Calculated properties

InGe2Te3 (Immm); PET-OMat-S (machine-learned potential) (remark: without LO-TO splitting); highest optical phonon frequency at Γ 130 cm-1
Lu2CCl2 (R-3m), at 3 GPa; B1WC; calculated smallest direct gap 1.914 eV
VNi6Si (P4/mmm, #123), +1.6% [100] uniaxial strain; r2SCAN meta-GGA; electronic density of states near the Fermi level (within about 0.2 eV) 0.717 states/eV per atom; E_strained − E_unstrained 1.647 meV/atom; uniaxial stress (tension positive) 3.286 GPa
BeAs2 (P21/c), at 5 GPa; HSE06 hybrid DFT; unit-cell edge length a 8.458 angstrom; lattice constant b 7.118 angstrom; c lattice constant 7.357 angstrom; theoretical density 4.881 g/cm^3; mean NN distance 2.184 angstrom; mean As-site bond distance (CN = 4) 2.296 angstrom
Mg2Sn2P3As (C2, #5); DFT (PBEsol); conduction-band effective mass 0.11 mₑ
ZnCd4Se2Te3 (Cm, #8); r2SCAN meta-GGA; theoretical density 5.632 g/cm^3; mean NN distance 2.659 angstrom; unit-cell edge length a 23.29 angstrom; lattice constant b 4.440 angstrom; c lattice constant 6.243 angstrom; conventional unit-cell parameter β 105.4 °
Hf5P4 (I4/m); BEEF-vdW; ΔEf -0.95 eV per atom
Hf2SnO (Cc); DFT (PBEsol) (remark: doubtful: it relaxed to a cell whose proportions differ from the given one's by over 8%); calculated band gap 0.00 eV
PtPdNiSi3 (Pm, #6); r2SCAN meta-GGA; volume per atom 13.4 Å3/atom
PtNi7 (P-6m2, #187); HSE06 hybrid DFT (remark: doubtful); volume per atom 12.4 Å3/atom
Ru3Pt2NiAl2 (P4/mmm, #123); r2SCAN meta-GGA; electronic density of states near the Fermi level (within about 0.2 eV) 0.922 states/eV per atom
HgZnSTe (R3m, #160); SevenNet-0 (machine-learned potential); minimum optical phonon frequency ω_min at the Γ point (imaginary modes negative) 35.44 cm-1
IrSbSe (P21/c); SCAN (remark: doubtful: it includes the strain energy of another functional's geometry); ΔEf -0.50 eV per atom
AgCrP2S6 (P2/c, #13), -1.2% [001] uniaxial strain; rev-vdW-DF2 (remark: not the ground state); magnetic moment 0.30 μB/atom
Ag2Al (Cmmm, #65); DFT (PBEsol); volume per atom 16.1 Å3/atom
BaSrRhGe (R3m, #160), under biaxial strain of -2% in the (0001) plane; SG4; volume per atom 32.9 Å3/atom
VCu6In (P4/mmm, #123); r2SCAN meta-GGA (remark: not the ground state); theoretical density 8.641 g/cm^3; mean NN distance 2.594 angstrom; unit-cell edge length a 3.836 angstrom; c lattice constant 7.145 angstrom; mean Cu-site bond distance (CN = 12) 2.652 angstrom
Zr2SiC (P63/mmc, #194), with the lattice vectors of Zr2GaC; r2SCAN meta-GGA; mean NN distance 2.483 angstrom; mean Si-site bond distance (CN = 12) 3.137 angstrom
CdBi2S4 (R-3m, #166); LDA (VWN); directionally averaged hole effective mass (harmonic mean) 1.592 mₑ
ZrSi5CGe5 (P3m1); HSE06 hybrid DFT; calculated band gap 0.00 eV
ScAg2O4 (I41/a), -0.75% uniaxial strain along [001]; v2-sregTM; calculated band gap 0.00 eV
MgSc2HfO6 (R-3, #148); DFT (PBEsol); static εr 15.9
NiAgPd2In2 (P3m1, #156); r2SCAN meta-GGA; unit-cell edge length a 4.492 angstrom; c lattice constant 5.567 angstrom; theoretical density 10.40 g/cm^3; mean NN distance 2.691 angstrom; minimum first-shell coordination distance d_min of Ag 2.734 angstrom; longest Ag–X distance (X = first-shell neighbor) 3.146 angstrom
PoAsBr (P3m1, #156); rev-vdW-DF2; VRH shear modulus G 19.79 GPa; Young's modulus (Voigt–Reuss–Hill average) 50.44 GPa; C11 72.65 GPa; C12 20.72 GPa; C13 25.75 GPa
FeRh4In5 (P4/mmm, #123), with the lattice vectors of FeCo4In5; r2SCAN meta-GGA (remark: doubtful); magnetic moment 0.22 μB/atom
VAlO3 (P63/mmc, #194), uudd state; HSE06 hybrid DFT; largest local magnetic moment (spin contribution) 1.872 μB; energy relative to the ferromagnetically initialized solution 0.015 meV per V atom
CdInGaGeN4 (I-4, #82), -3% [100] uniaxial strain; SOGGA11-X; calculated band gap 3.64 eV
Ru4Si3Ge (R3); DFT (PBEsol); ΔEf -0.60 eV per atom
cubic SrSnO3; GLLB-SC (remark: doubtful); directionally averaged hole effective mass (harmonic mean) 1.306 mₑ
CaAl2ZrO6 (P4/mmm, #123), with the lattice vectors of SrAl2ZrO6; DFT (PBEsol); directionally averaged hole effective mass (harmonic mean) 0.788 mₑ
ordered TiSi0.5Ge0.5 (Pmmm, #47); DFT (PBEsol); electronic density of states near the Fermi level (within about 0.2 eV) 0.593 states/eV per atom; mean Fermi velocity ⟨vF⟩ 3.724 10⁵ m/s
Pb2CSn (Ama2, #40); r2SCAN meta-GGA; theoretical density 8.626 g/cm^3; mean NN distance 2.224 angstrom; unit-cell edge length a 3.684 angstrom; lattice constant b 10.69 angstrom; c lattice constant 10.66 angstrom; average distance from the Pb site to its first coordination shell 2.321 angstrom